RPBE ΔSCF on r2SCAN+rVV10 geometries gives a surface Ru atom (bonded to 3 H and 9 Ru, and to Ga of the adsorbate; 0.1 Å above the adsorbate-free surface's top heavy atom) beside intact adsorbed GaCl3 on H/Ru(0001) (1 ML, fcc hollow) (coverage = 0.99/nm2) (remark: its lab check passed, but had no case like this) a Ru 3d5/2 core-level binding energy (CLBE, Fermi-level reference, aligned to one measured peak) of 279.78 eV and a Ru 3d5/2 binding energy shift relative to the substrate peak of -0.22 eV.